Na2PtIr2S6 [C2/m] was studied in r2SCAN, where its Vzz at the Na nucleus equals -0.113 ×10²¹ V/m², its Na quadrupolar asymmetry parameter ηQ equals 0.30, its magnitude of e²qQ/h at the Na site equals 0.284 MHz and its frequency of the uppermost Na NQR line equals 0.144 MHz.
Within r2SCAN, Ti3Ir2Zn [P-3m1] is found to have a Vzz at the Zn nucleus of -1.39 ×10²¹ V/m², a Zn quadrupolar asymmetry parameter ηQ of 0.00, a magnitude of e²qQ/h at the Zn site of 4.11 MHz and a frequency of the uppermost Zn NQR line of 1.23 MHz.
ordered LaGa2.5Al0.5 [Amm2] was studied in r2SCAN, where its Vzz at the Al nucleus equals -0.41 ×10²¹ V/m², its Al quadrupolar asymmetry parameter ηQ equals 0.20, its magnitude of e²qQ/h at the Al site equals 1.44 MHz and its frequency of the uppermost Al NQR line equals 0.429 MHz.
scheelite LuNbO4 [I41/a] was studied in r2SCAN, where its Vzz at the Lu nucleus equals -2.77 ×10²¹ V/m², its Lu quadrupolar asymmetry parameter ηQ equals 0.00, its magnitude of e²qQ/h at the Lu site equals 233 MHz, its frequency of the uppermost Lu NQR line equals 50.0 MHz, its Vzz at the Nb nucleus equals 8.88 ×10²¹ V/m² and its Nb quadrupolar asymmetry parameter ηQ equals 0.00.